Computed values

| Compound | Space group | Case | Method | Remark | Result |
|---|---|---|---|---|---|
| CsCd4Bi3 | P4/mmm | - | optB86b-vdW | doubtful | density of states within about 0.2 eV of the Fermi level 0.172 states/eV per atom |
| RbClF | I4/mmm | - | LDA | - | volume 22.6 Å³/atom |
| La3Ni4Ga2 | No. 12 | ε_biax = +0.8% in the (100) plane | GGA-PBEsol | - | density of states within about 0.2 eV of the Fermi level 0.779 states/eV per atom; energy relative to the unstrained cell 0.630 meV/atom; mean in-plane stress, positive in tension 0.817 GPa |
| K2MgZrSe3S | No. 1 | - | PET-OMat-S (machine-learned potential) | - | transverse speed of sound in a polycrystal 2.490 km/s; elastic Debye temperature 277.9 K |
| Cr3W3Ge2 | R32 | on the lattice of V3Cr3Ge2 | HSE | - | calculated band gap 0.00 eV |
| β-Sn | I41/amd | +4.5% shear strain between [110] and [001] | LDA | - | density of states within about 0.2 eV of the Fermi level 0.496 states/eV per atom; mean Fermi velocity 12.29 10⁵ m/s; energy relative to the unstrained cell 3.757 meV/atom; shear stress 1.020 GPa |
| NaLi3O4 | No. 1 | Cm atomic arrangement | HSE06+BSE | doubtful: the cells may differ in a second way, such as a distortion that only some of them made, so their differences needn't come from the stated change | binding energy of the lowest direct exciton 2.888 eV |
| In3AlGaP2As3 | No. 6 | -2.4% [001] uniaxial strain | HSE | - | calculated band gap 1.13 eV |
| VCu2Ge | I4/mmm | -1% uniaxial strain along [110] | r²SCAN | - | density of states within about 0.2 eV of the Fermi level 0.832 states/eV per atom; mean Fermi velocity 3.451 10⁵ m/s; energy relative to the unstrained cell 1.188 meV/atom; uniaxial stress, positive in tension -2.745 GPa |
| Rb4KNaSb2 | No. 187 | - | PET-OMAD-S (machine-learned potential) | - | lowest optical phonon at the zone centre (negative if imaginary) 34.10 cm⁻¹ |
| boron monoselenide | No. 166 | - | HSE06+D3 | - | lattice constant a 3.234 Å; lattice constant c 21.72 Å; density 4.547 g/cm³; mean distance to the nearest neighbour 1.881 Å; shortest distance from Se to its first shell of neighbours 2.078 Å; longest distance from Se to its first shell of neighbours 2.078 Å |
| Gd2BiO2 | No. 139 | - | r²SCAN | - | volume 20.8 Å³/atom |
| Cd5Be2STe6 | No. 8 | - | r²SCAN | - | volume 29.7 Å³/atom |
| MnMo | No. 129 | - | GGA-PBEsol | not the ground state | density of states within about 0.2 eV of the Fermi level 1.111 states/eV per atom; mean Fermi velocity 2.806 10⁵ m/s; spin polarisation near the Fermi level 39.47 %; largest spin moment on one atom 1.480 μB |
| Fe4IrMnSi2 | No. 115 | - | r²SCAN | - | density of states within about 0.2 eV of the Fermi level 0.490 states/eV per atom; spin polarisation near the Fermi level -10.15 %; largest spin moment on one atom 2.769 μB |
| Pb4SrTe5 | No. 166 | ε_biax = +1.6% in the (0001) plane | HSE | - | calculated smallest direct gap 1.464 eV |